{"formula": "rhombohedral Ag3Al4", "sg": "R3", "case": "Ag_Al[0] center (site 1 of 2), 28-atom simulation cell", "xc": "HSE06 hybrid DFT", "mean density of states in a window of roughly ±0.4 eV centred on EF [states/eV per atom]": 0.281}
{"formula": "hexagonal MgCu2", "sg": "P63/mmc", "case": "V_Mg[0] center, 36-atom simulation cell", "xc": "HSE06 hybrid DFT", "mean density of states in a window of roughly ±0.4 eV centred on EF [states/eV per atom]": 0.300}
{"formula": "tetragonal LaAuIn5", "sg": "P4/mmm", "case": "Al_In center (12-fold site), 1 out of 20", "xc": "SG4", "mean density of states in a window of roughly ±0.4 eV centred on EF [states/eV per atom]": 0.452}
{"formula": "monoclinic Co2IrPtAl12", "sg": "Pm", "xc": "r2SCAN meta-GGA", "mean density of states in a window of roughly ±0.4 eV centred on EF [states/eV per atom]": 0.452, "spin polarisation near the Fermi level [%]": -13.95, "largest on-site spin moment [μB]": 1.578}
{"formula": "tetragonal MnNi5P", "sg": "P4/mmm", "case": "P_Mn[0] center, 28-atom simulation cell", "xc": "HSE06 hybrid DFT", "mean density of states in a window of roughly ±0.4 eV centred on EF [states/eV per atom]": 0.273, "spin polarisation near the Fermi level [%]": -3.02, "total spin moment per cell [μB]": 15.11, "largest on-site spin moment [μB]": 4.221}
{"formula": "trigonal Ba3AlSb2O9", "sg": "P-3m1", "xc": "mBEEF", "mean density of states in a window of roughly ±0.4 eV centred on EF [states/eV per atom]": 0.063}
{"formula": "Hf3IrAu2Al3", "sg": "P31m", "case": "neutral Hf-on-Au antisite, 27-atom cell", "xc": "GGA-PBEsol", "mean density of states in a window of roughly ±0.4 eV centred on EF [states/eV per atom]": 0.570}
{"formula": "cubic Mg4As3", "sg": "I-43d", "case": "Ag_Mg center, 1 out of 16", "xc": "r2SCAN meta-GGA", "mean density of states in a window of roughly ±0.4 eV centred on EF [states/eV per atom]": 0.080}